[HSE] LiNdGeO4 (space group Pbcn) (remark: 4f levels left out): calculated lowest direct bandgap = 6.15 eV, calculated band gap in the presence of spin-orbit coupling = 6.14 eV